SrAl$_{4}$O$_{7}$ (100) surface in C2/c, No. 15; DFT-r2SCAN; E$_{vac}$ − E$_{VBM}$ 5.47 eV
spinel MnRh$_{2}$O$_{4}$ (100) surface; r²SCAN+U; E$_{vac}$ − E$_{VBM}$ 4.30 eV
Fe2VSe3 in P21/m, (10-1) surface; r²SCAN+rVV10; E$_{vac}$ − E$_{VBM}$ 5.09 eV
In$_{2}$BiP (110) surface in I$\bar{4}$2d, No. 122; r²SCAN+rVV10; E$_{vac}$ − E$_{VBM}$ 4.79 eV
Al$_{2}$CS (210) surface in Pna2$_{1}$, No. 33; DFT-r2SCAN; E$_{vac}$ − E$_{VBM}$ 4.57 eV
Mg$_{2}$O(SO$_{4}$) in C2/m, No. 12, (100)-oriented surface; DFT-r2SCAN; E$_{vac}$ − E$_{VBM}$ 6.60 eV
InCl$_{3}$ (001) surface in C2/m, No. 12; DFT-r2SCAN; E$_{vac}$ − E$_{VBM}$ 8.50 eV
Dy3CuSnSe7(10-10) surface in P6_3; r²SCAN+rVV10 (remark: 4f levels left out); E$_{vac}$ − E$_{VBM}$ 5.68 eV
BaZnAs$_{2}$O$_{7}$ (110) surface in P2$_{1}$/c, No. 14; DFT-r2SCAN; E$_{vac}$ − E$_{VBM}$ 6.81 eV
orthorhombic ZnAs (111) surface; r²SCAN+rVV10; E$_{vac}$ − E$_{VBM}$ 4.59 eV
Ca$_{2}$Ni$_{3}$O$_{8}$ (31$\bar{1}$) surface in C2/m, No. 12, spin polarisation off; r²SCAN+rVV10; E$_{vac}$ − E$_{VBM}$ 5.93 eV
AlSiSe in R-3m, (0001) surface; DFT-r2SCAN; E$_{vac}$ − E$_{VBM}$ 5.23 eV
Mg$_{3}$MnTe$_{4}$ (114) surface in P$\bar{4}$m2, No. 115; r²SCAN+rVV10; E$_{vac}$ − E$_{VBM}$ 5.83 eV
stannite Cu2ZnSiS4 in I-42m, (001) surface; DFT-r2SCAN; E$_{vac}$ − E$_{VBM}$ 4.91 eV
olivine LiScGeO$_{4}$ (010) surface; DFT-r2SCAN; E$_{vac}$ − E$_{VBM}$ 6.87 eV
MgZn$_{2}$S$_{3}$ (100) surface in Fdd2, No. 43; DFT-r2SCAN; E$_{vac}$ − E$_{VBM}$ 6.44 eV
Sr$_{5}$O$_{4}$ (001) surface in I4/m, No. 87; DFT-r2SCAN; E$_{vac}$ − E$_{VBM}$ 2.29 eV
kesterite Na$_{2}$ZnSnS$_{4}$ (100) surface; DFT-r2SCAN; E$_{vac}$ − E$_{VBM}$ 6.40 eV
Ho$_{2}$O$_{2}$Se (01$\bar{1}$1) surface in P$\bar{3}$m1, No. 164; r²SCAN+rVV10 (remark: 4f levels left out); E$_{vac}$ − E$_{VBM}$ 4.98 eV
SnGeO$_{4}$ (100) surface in Cmmm, No. 65; DFT-r2SCAN; E$_{vac}$ − E$_{VBM}$ 7.61 eV
alpha'-Sr$_{2}$SiO$_{4}$ (001) surface in Pnma, No. 62; DFT-r2SCAN; E$_{vac}$ − E$_{VBM}$ 4.47 eV
Hg$_{2}$SiS$_{4}$ (101) surface in I$\bar{4}$2m, No. 121; r²SCAN+rVV10; E$_{vac}$ − E$_{VBM}$ 6.45 eV
beta-HgS in F-43m, (100) surface; DFT-r2SCAN; E$_{vac}$ − E$_{VBM}$ 5.76 eV; vs observed: HgS (phase not stated): ionisation energy 5.9 eV (photoelectric threshold)
BiNiO$_{4}$ (100) surface in I4$_{1}$md, No. 109; r²SCAN+U+rVV10; E$_{vac}$ − E$_{VBM}$ 7.32 eV